r2SCAN+rVV10 gives Cs3PuO4(OH)2·3H2O (space group #15) (remark: the magnetic order is undecided) a site magnetic moment (max.) of 0.94 Bohr magnetons and a μ0M of 0.04 T.
r2SCAN predicts that TlBa2RuO6 (space group C2/m) has a site magnetic moment (max.) of 1.58 Bohr magnetons, a μ0M of 0.00 T and an E(lowest non-FM order) − E(FM) of -12 meV per magnetic atom.
r2SCAN predicts that NaFe3O6 (space group R3) has a site magnetic moment (max.) of 3.67 Bohr magnetons, a μ0M of 0.35 T and an E(lowest non-FM order) − E(FM) of -162 meV per magnetic atom.
r2SCAN+U gives SrYCoMnO6 (space group P-1) a site magnetic moment (max.) of 2.92 Bohr magnetons, a μ0M of 0.73 T and an E(lowest non-FM order) − E(FM) of 5 meV per magnetic atom.
r2SCAN gives Li2ReO3 (space group C2/m) a site magnetic moment (max.) of 0.61 Bohr magnetons, a μ0M of 0.00 T and an E(lowest non-FM order) − E(FM) of -86 meV per magnetic atom.
PBEsol predicts that Ti2Fe3SbTe (space group #227) (remark: the magnetic order is undecided) has a site magnetic moment (max.) of 0.70 Bohr magnetons, a μ0M of 0.17 T, a magnitude of the spin polarisation of the Fermi-level density of states of 69 % and an E(lowest non-FM order) − E(FM) of 4 meV per magnetic atom.
r2SCAN gives GdPdPb (space group #189) a site magnetic moment (max.) of 7.11 Bohr magnetons, a μ0M of 0.00 T, a magnitude of the spin polarisation of the Fermi-level density of states of 0.0 % and an E(lowest non-FM order) − E(FM) of 0.0 meV per magnetic atom.
HSE06 gives KSrTiOsO6 (space group #70) a site magnetic moment (max.) of 1.31 Bohr magnetons, a μ0M of 0.00 T and an E(lowest non-FM order) − E(FM) of -132 meV per magnetic atom.
r2SCAN predicts that TlMnSe2 (space group #119) has a site magnetic moment (max.) of 3.92 Bohr magnetons, a μ0M of 0.44 T, a magnitude of the spin polarisation of the Fermi-level density of states of 100 % and an E(lowest non-FM order) − E(FM) of 18 meV per magnetic atom.
r2SCAN predicts that CoNi14In7 (space group Cm) (remark: the magnetic order is undecided) has a site magnetic moment (max.) of 1.82 Bohr magnetons, a μ0M of 0.00 T, a magnitude of the spin polarisation of the Fermi-level density of states of 0.0 % and an E(lowest non-FM order) − E(FM) of -4 meV per magnetic atom.
r2SCAN gives NaCr4VS8 (space group #8) a site magnetic moment (max.) of 2.72 Bohr magnetons, a μ0M of 0.00 T and an E(lowest non-FM order) − E(FM) of -17.2 meV per magnetic atom.
r2SCAN+rVV10 gives CsEu2Br4Cl (space group #140) (remark: the magnetic order is undecided) a site magnetic moment (max.) of 6.89 Bohr magnetons, a μ0M of 0.64 T and an E(lowest non-FM order) − E(FM) of 0.0 meV per magnetic atom.